We ran MACE-MPA-0 (machine-learned potential) on Ba7CaZr8O24 in Pm-3m and found that its lowest optical phonon at the zone centre (negative if imaginary) is -107.2 cm⁻¹.

When cubic ZnSO₄ in F4̄3m is calculated with PET-OMat-S (machine-learned potential), the lowest optical phonon at the zone centre (negative if imaginary) is -123.3 cm⁻¹.

When orthorhombic magnesium fluoride (MgF₂) in Imma (Imma input geometry) is calculated with PBE, the lowest optical phonon at the zone centre (negative if imaginary) is 42.88 cm⁻¹ and the mean electronic relative permittivity is 1.588. Experiment gives MgF2 (rutile, P42/mnm) an electronic permittivity of 1.9.

When hexagonal chromium iron germanide (Cr₃Fe₃Ge₂) in P6̄m2 is calculated with MACE-MPA-0 (machine-learned potential), the lowest optical phonon at the zone centre (negative if imaginary) is 61.97 cm⁻¹.